formula, space group, case, functional, remark, result
substitutional fluorine impurity (F_O) in low-density (5.24 g cm⁻³) amorphous InGaZnO4, -, "O site, first coordination shell in the undefected structure: 2 Ga (1.84, 1.84 Å) + 1 Zn (2.04 Å)", HSE06 (relaxed in HSE06), "a learned potential made the glass; not checked against measurements; one site in one model; the ion has left its site, so it's more like an interstitial near a neutral vacancy", transition level below conduction band (+1/-1) -0.43 eV
clean (001) surface of C54-TiSi2, -, "reaction MoO2Cl2 → MoO2Cl2* (between the inhibitors) at a full inhibitor layer of pyridine (bound by pyridine → C5H4N* + H*; 3.8 per nm²), A = 1.57 nm² per cell", rev-vdW-DF2//r²SCAN+rVV10, not checked against measurements; the slab has a lower form, reaction energy (from the separated reactants to the adsorbed products) -1.86 eV
"surface-fluorinated β-Ga2O3(010), 11.6 F nm⁻²", -, "ligand transfer F* + HBr → Br* + HF, which hands Br to a top Ga atom (originally bonded to 3 F and 2 O), surface area of 1.37 nm² per cell", RPBE//r²SCAN+rVV10, "not checked against measurements; the surface is metastable, as it has a lower form", "adsorption energy before reaction (negative if bound) 0.01 eV; reaction energy (from the separated reactants to the separated products) -0.39 eV; reaction energy (from the separated reactants to the adsorbed products, before desorption) -0.80 eV; desorption energy of the gaseous product 0.42 eV"
AlMe3 adsorbed on β-Si3N4(0001) with 6.0 Cl and 6.0 NH per nm², -, "not dissociated, surface concentration 0.67E14 cm-2", HSE06-D3//r²SCAN+rVV10, "not checked against measurements; at best metastable, as a reacted form is lower in r2SCAN+rVV10", adsorption energy (against half a free Al2Me6 molecule) 0.07 eV
CH3C(CH2)CH3(ads) → CH3C(CH)CH3(ads) + H(ads) on the Cu(111) surface, -, -, non-spin-polarized r²SCAN+rVV10//rev-vdW-DF2, the same calculation in rev-vdW-DF2 missed its lab check; these minima needn't be the lowest, forward barrier from the local minimum just before the transition state 1.384 eV; reverse barrier from the local minimum just after the transition state 0.807 eV
α-cristobalite SiO2(101) with 4.9 single silanols per nm², -, "N atom (in C16H42N4Zr; bonded to H, 2 C and Zr; donating an H bond to O) of reacted Zr(NEt2)4 (turned into C16H42N4Zr (with H2 from the slab, on O)), coverage 0.61 per nm²", PBEsol ΔSCF on r²SCAN+rVV10 geometries, not checked against measurements; other products may be lower, core-level N 1s binding-energy shift (relative to N bonded to 2 C and Zr in gaseous Zr(NEt2)4) 2.40 eV
the reaction RuHF4* + H* → RuF4* + H2* on Al-terminated RuAl(100), -, -, RPBE//rev-vdW-DF2, -, activation barrier from the separately adsorbed reactants 2.02 eV
a-InGaZnO (In:Ga:Zn = 4:2:3), -, "In atom (with a share of the trapped electrons; neighbours O at 2.10, 2.11 and 2.16 Å; nearest metal Zn at 2.65 Å; 2.86 Å from the defect) at interstitial H (charge -1; as a hydroxyl; nearest metals In at 2.6 Å, In at 2.8 Å, Zn at 2.8 Å, In at 2.9 Å and Zn at 3.0 Å)", DFT (r2SCAN), "such values missed their lab check, which had only other elements; a learned potential made the glass; it may ionize in a larger cell; metals trap two of the electrons, and in HSE06 such forms are almost never as stable as charge +1", quadrupole coupling C_Q of ¹¹⁵In -247 MHz; field-gradient asymmetry η 0.57
the gas-phase ion-pair formation e⁻ + CH3Br → CH3⁺ + Br⁻ + e⁻, -, -, CCSD(T)//ωB97X-D3(BJ), not checked against measurements, thermochemical threshold energy at 0 K 9.45 eV
the gas-phase reaction MoH2Cp2 + Si(NH2)3 → MoHCp2 + SiH(NH2)3, -, "second reactant: a molecular model of a K centre, which is a threefold Si with an unpaired electron; surface modeled: silicon nitride", ωB97M-V//ωB97X-D3(BJ), not checked against measurements, "activation enthalpy at 298 K (from separated reactants, doublet path) -62.0 kJ/mol"
isolated Be⁰–Si⁰ atom pair, -, "lowest-lying state found, central collision (b = 0), energy in the centre-of-mass frame", scalar-relativistic LDA, not checked against measurements, distance of closest approach (at 1 eV) 1.539 Å; distance of closest approach (at 3 eV) 1.437 Å; distance of closest approach (at 10 eV) 1.204 Å; distance of closest approach (at 30 eV) 0.896 Å; distance of closest approach (at 100 eV) 0.617 Å; distance of closest approach (at 300 eV) 0.422 Å
Os, P63/mmc, "W migration by the vacancy mechanism, on Os's site, paired with a vacancy of Os", RPBE on r²SCAN geometries, not checked against measurements, migration barrier (within the (001) plane) 3.01 eV; upper bound on the migration barrier (in all three dimensions) 3.14 eV; top of the highest hop in which the guest moves (above the lowest guest-vacancy pair) 2.31 eV; solute-vacancy binding energy (positive if they attract) 0.01 eV